Calculated properties

## silver aluminum selenide (101) (I-42d)/lead zirconate (001) (Pbam) interface
r²SCAN+rVV10 results
work of separation: 1.37 J/m²
shortest distance across: 1.76 Å
interface dipole: 2.03 eV

## cadmium tin phosphide (110) (I-42d)/potassium magnesium hydride (110) (Pm-3m) interface
r²SCAN+rVV10 results
work of separation: 1.02 J/m²
shortest distance across: 1.74 Å
interface dipole: 1.60 eV

## lanthanum tristannide (111) (Pm-3m)/CuScS2 (11-20) (P3m1) interface
r²SCAN+rVV10 results
remark: this method failed a lab check: work of separation
work of separation: 0.86 J/m²

## silver metagermanate (001) (P212121)/silver oxide (110) (Pn-3m) interface
r²SCAN+rVV10 results
work of separation: 1.61 J/m²
shortest distance across: 2.18 Å
interface dipole: 1.16 eV

## trinickel silicide (111) (Pm-3m)/strontium hydride bromide (001) (P4/nmm) interface
r²SCAN+rVV10 results
remark: this method failed a lab check: work of separation
work of separation: 0.53 J/m²

## PdCoO2 (01-15) (R-3m)/gallium germanium telluride (0001) (R-3m) interface
r²SCAN+rVV10 results
remark: this method failed a lab check: work of separation
work of separation: 1.13 J/m²

## thallium fluoride (100) (Pbcm)/cesium hexachloroplumbate(IV) (100) (Fm-3m) interface
r²SCAN+rVV10 results
work of separation: 0.17 J/m²
shortest distance across: 3.36 Å
interface dipole: 0.18 eV

## nickel (110) (Fm-3m)/molybdenum ditelluride (0001) (P63/mmc) interface
r²SCAN+rVV10 results
remark: this method failed a lab check: work of separation
work of separation: 1.39 J/m²